Calculations on the band of the Si-O stretch of O bonded to Si and Sn (mixed with the Sn-O stretch of O bonded to Si and Sn; one mode per cell) at the reacting site before the step Sn-O-H* + HfCl4 → Sn-O-HfCl3* + HCl (earlier: SnCl4 binds at O-H and loses Cl as HCl, then H2O replaces the grafted group's Cl with OH, releasing HCl (three times)) on alpha-cristobalite SiO2 (101) surface carrying 4.9 × 10¹⁴ single silanols/cm² (slab model with a cell area of 1.6 nm²) with rev-vdW-DF2 (remark: not checked against measurements) yield an infrared intensity I_⊥ (per cell, field perpendicular to the surface plane) of 420 km/mol.